Calculated properties

a-HfO₂ with a surface OH coverage of 6.7 per nm², reaction O-H* + Si(nPr)Cl3 → O-Si(nPr)Cl2* + HCl (Si(nPr)Cl3 = trichloro(propyl)silane), 1.19 nm² periodic slab model by ωB97M-V//r2SCAN+rVV10 (remark: not checked against measurements; one patch of a glass that a learned potential made; other bonds change too) → reaction energy from the separated reactants to the adsorbed products -1.20 eV, reaction energy to the fully separated products, referenced to the separated reactants -0.92 eV, gaseous product desorption energy 0.27 eV
clean TiN(100) surface, full inhibitor layer of 1,3-diisopropylimidazol-2-ylidene (bound by IiPr → C9H15N2* + ½ H2), 1.7 molecules per nm² in a 1.78 nm² surface cell by r2SCAN+rVV10 (remark: its electronic state is in doubt) → largest pinhole diameter after desorption of the least strongly bound molecule 4.5 Å, surface coverage θ from the molecules' van der Waals radii 0.84, D_max of the openings in the layer 2.7 Å, mean h_top of the molecules, measured from the surface 5.4 Å
clean Cu(111) surface, reaction RuCpEt(CO)2 → Ru(C5H5)Et(CO)* + CO* (RuCpEt(CO)2 = dicarbonyl(cyclopentadienyl)(ethyl)ruthenium) at a full inhibitor layer of aniline (bound by aniline → C6H6N* + ½ H2; 5.4 per nm²), less one molecule per cell,, surface cell area 1.48 nm², p = 10 Pa by transition-state theory on optB88-vdW//r2SCAN+rVV10 (remark: not checked against measurements; a lower path may exist; a surface atom is drawn up, over an unknown barrier; from a constrained structure, not a true saddle; the inhibitors move aside, over an unknown barrier; with estimated vibrations) → Arrhenius activation energy of the reaction from the adsorbed state at 250 °C 3.32 eV, log10 of the rate constant from the adsorbed state in s⁻¹ at 250 °C -19.7, log10 of the reaction probability at 250 °C -31.5
(0001) facet of hexagonal La₂O₃ bearing 10.0 hydroxyl (OH) groups per square nanometer, tricarbonyl(trimethylenemethane)ruthenium adsorbed, surface cell area 1.20 nm², p = 10 Pa by transition-state theory on HSE06-D3(BJ)//r2SCAN+rVV10 (remark: not checked against measurements; includes a rearrangement of the surface; the slab has a lower form; the surface has many forms, and lower ones may exist) → base-10 logarithm of the equilibrium fractional coverage of the intact adsorbate at 250 °C, without reactions -5.1
bare W(110), reaction Mo(cht)(CO)3 → Mo(cht)(CO)3* (between the inhibitors; Mo(cht)(CO)3 = tricarbonyl(cycloheptatriene)molybdenum) at a full inhibitor layer of 3-hexyne (bound by hexyne → C6H9* + ½ H2; 3.4 per nm²), less one molecule per cell,, 1.48 nm² cell, gas at 10 Pa by transition-state theory on rev-vdW-DF2//r2SCAN+rVV10 (remark: not checked against measurements; from a constrained structure, not a true saddle; the top may be a constrained point on the way into the layer; with estimated vibrations) → log10 of the rate constant of the reverse reaction in s⁻¹ at 250 °C -14.5, log10 of the reaction probability at 250 °C -6.2
wurtzite CoO(0001) with 5.7 bridging OH per nm² (a model of cobalt's native oxide), MoO2Cl2 adsorbed on a full inhibitor layer of butanethiol (bound by BuSH + OH* → C4H9S* + H2O; 5.7 per nm²), less one molecule per cell,, 1.40 nm² cell by r2SCAN+rVV10 (remark: not checked against measurements; it binds more strongly between the inhibitors) → molecular E_ads, negative for exothermic adsorption -0.51 eV
bare Ru(0001), bis(ethylcyclopentadienyl)ruthenium adsorbed on a full inhibitor layer of 1,3-diisopropylimidazol-2-ylidene (bound by IiPr → C9H15N2* + ½ H2; 1.9 per nm²), less one molecule per cell,, 1.57 nm² cell by rev-vdW-DF2//r2SCAN+rVV10 (remark: not checked against measurements) → molecular E_ads, negative for exothermic adsorption -0.45 eV
a-SiO₂ with a surface OH coverage of 4.1 per nm², reaction C10H23Si* + H2O → C10H24OSi + H* at a full inhibitor layer of (dimethylamino)dimethyl(octyl)silane (bound by SiMe2(nOct)(NMe2) + H* → SiC10H23* + C2H7N; 2.8 per nm²), surface cell area 1.45 nm², p = 10 Pa by transition-state theory on rev-vdW-DF2//r2SCAN+rVV10 (remark: r2SCAN+rVV10 missed its lab check on layers' densities and losses; one patch of a glass that a learned potential made; the reference surface relaxed to a lower form; the slab has a lower form) → Arrhenius activation energy of the reaction from the adsorbed state at 250 °C 0.98 eV, log10 of the rate constant from the adsorbed state in s⁻¹ at 250 °C 0.5, log10 of the rate constant of the reverse reaction in s⁻¹ at 250 °C 2.4, Ea for desorption of the gaseous product (Arrhenius, 250 °C) 1.13 eV, log10 k_des (k_des in s⁻¹) for the gaseous product at 250 °C 8.5, log10 of the reaction probability at 250 °C -12.4